We ran DFT-PBE on ordered W0.5Mo0.5O3 [P4mm] (uniaxial ε_[100] = +1.6%, ε⊥ = 0) and found that its calculated minimum direct band gap is 0.189 eV.